Computed values

r2SCAN+SOC gives M-type lutetium tantalate (space group C2/c) a valence-band spin splitting of 0.00 meV, a VB spin-splitting coefficient α of 0.00 eV Å, a CB spin splitting of 0.00 meV and a linear spin-splitting coefficient of the conduction band of 0.00 eV Å.

r2SCAN+SOC gives TiRb2Se3 (space group P-1) a valence-band spin splitting of 0.00 meV, a VB spin-splitting coefficient α of 0.00 eV Å, a CB spin splitting of 0.00 meV and a linear spin-splitting coefficient of the conduction band of 0.00 eV Å.